Q: What does LAK on r2SCAN geometries give for an In atom (bonded to 5 O; 3.63 Å from the defect) at interstitial H (charge -1; as a hydroxyl; nearest metals In at 2.7 Å, In at 2.7 Å, In at 2.9 Å, In at 3.0 Å and Ga at 3.0 Å) in a-InGaZnO (In:Ga:Zn = 3:1:1) (remark: such values missed their lab check, which had only other elements; a learned potential made the glass; metals trap two of the electrons, and in HSE06 such forms are almost never as stable as charge +1)?
A: The ¹¹⁵In C_Q is -222 MHz.

Q: What does HSE06 on r2SCAN geometries give for an In atom (bonded to 6 O; 3.63 Å from the defect) at an O vacancy holding one H (charge -1; as H on metal; the missing O was bonded to 1 In, 1 Ga and 2 Zn; nearest metals Ga at 1.7 Å, Zn at 1.9 Å, In at 2.4 Å, Zn at 2.5 Å and Ga at 3.5 Å) in a-InGaZnO4 (cooling rate 3 K/ps) (remark: such values missed their lab check, which had only other elements; a learned potential made the glass; it may ionize in a larger cell; metals trap two of the electrons, and in HSE06 such forms are almost never as stable as charge +1)?
A: The ¹¹⁵In C_Q is -171 MHz.